Simulation summary

Fe4Co5Ni in P4/mmm
functional: WC
remark: doubtful: it includes the strain energy of another functional's geometry
energy of formation: 0.0 eV per atom

LiAgSe in P4/nmm, (001) biaxial strain, ε = +2%
functional: PBE+D3(BJ)
volume: 18 Å³ per atom

Al2TeSe in R3m
functional: r2SCAN+D3(BJ)
theoretical band gap: 1.4 eV

Ag6GaSb in Pmm2
functional: r²SCAN
remark: doubtful: it includes the strain energy of another functional's geometry
energy of formation: 0.0 eV per atom